Computed values

When (1,3-cyclohexadiene)(p-cymene)ruthenium adsorbed on a full inhibitor layer of (dimethylamino)trimethylsilane (bound by SiMe3(NMe2) + H* → SiC3H9* + C2H7N; 0.7 per nm²) on methylated amorphous SiO₂ with 2.8 Si-CH₃/nm² and 1.4 OH/nm² (model of SiOCH) (cell footprint 1.45 nm², gas pressure set to 10 Pa) is calculated with transition-state theory on r²SCAN+rVV10 (remark: not checked against measurements; one patch of a glass that a learned potential made; the slab may have a lower form; with estimated vibrations), the log10(equilibrium coverage) of the molecularly adsorbed species at 250 °C, as a fraction of sites and with reactions neglected is -8.1.
We ran LAK on r²SCAN geometries on an In atom (bonded to 5 O; 3.88 Å from the defect) at an O vacancy holding one H (charge +1; as H on metal; the missing O was bonded to 3 Ga; nearest metals Ga at 1.8 Å, Ga at 2.0 Å, Ga at 2.2 Å, Ga at 3.1 Å and Zn at 3.1 Å) in a-In–Ga–Zn–O with cation ratio In:Ga:Zn = 1:4:1 (remark: such values missed their lab check, which had only other elements; a learned potential made the glass) and found that its ¹¹⁵In quadrupole coupling C_Q (eQV_zz/h) is -96 MHz.